First-principles data

transition-state theory on RPBE//r2SCAN+rVV10 run on bare monoclinic ZrO2(-111), etch step *OH + *OH → *O + H2O(g) (H2O forming from OH and a neighbouring OH; once the site has reacted with 2 HF), 1.33 nm² cell (remark: not checked against measurements; the initial surface may have a lower form; the products lie above the transition state) finished: log10 of the rate constant of crossing the barrier in s⁻¹ (25 °C) = -9.6, log10 of the rate constant of crossing the barrier in s⁻¹ (250 °C) = 0.3, log10 of the rate constant of crossing the barrier in s⁻¹ (600 °C) = 5.5
r2SCAN with semicore states run on amorphous In-Ga-Zn oxide (In:Ga:Zn = 1:3:6), Ga atom (bonded to 4 O at 1.80 to 1.94 Å), defect-free, quenched sample 6 (remark: such values missed their lab check; a learned potential made the glass; the sign means little, as η is near 1) finished: quadrupole coupling C_Q of ⁷¹Ga = 26.5 MHz
r2SCAN on HSE06 geometries run on sapphire (Al2O3), Ru at an interstitial site, charge -1, spin 1/2, about C1 symmetry, nucleus: O with 3 Al at 1.86 to 2.01 Å and 1 Ru at 2.01 Å, 2.01 Å from the atom with the most spin (remark: this charge is never the stable one; in a test radical the isotropic part was over 25% off the all-electron value) finished: isotropic ¹⁷O hyperfine coupling a = -4.86 MHz, axial ¹⁷O hyperfine coupling b (A∥ = a + 2b) = -6.10 MHz
r2SCAN run on cubic Sc2O3, N replacing O next to the O vacancy, in its lowest form at each charge (remark: its two charges lie on unlike sites or axes; not checked against measurements) finished: transition level above valence band (+1/0) = 3.09 eV, pressure coefficient of the transition level's height above the valence band (+1/0) = -6 meV/GPa, pressure coefficient of the transition level's depth below the conduction band (+1/0) = 15 meV/GPa